Computed values

crystal & symmetry & system & method & result \\
\hline
CaAg2In2 & Fmmm & Sc atom occupying a Ca lattice site, 1 out of 6 & DFT (PBEsol) & a-axis lattice constant 6.013 Å; b-axis length 6.022 Å; unit-cell edge length c 25.22 Å; average distance from the impurity site to the 16 nearest atoms 3.545 Å; lattice volume change on a per-atom basis -1.742 % \\
Ca4InSb & P4/mmm & (101) face, 17.2 Å thick & r2SCAN meta-GGA & surface energy γ 0.48 J/m2 \\